Calculated properties

With r2SCAN, we obtain for Cu8Ga3 [C2/m] a free-carrier plasma frequency of 8.07 eV, a root-mean-square Fermi velocity of 10.8 ×10⁵ m/s, a product of resistivity and mean free path of 8.47 ×10⁻¹⁶ Ω m², a smallest intraband plasma frequency of 7.53 eV, a maximum plasma frequency of 8.52 eV and a ρλ along the most favorable axis of 7.76 ×10⁻¹⁶ Ω m².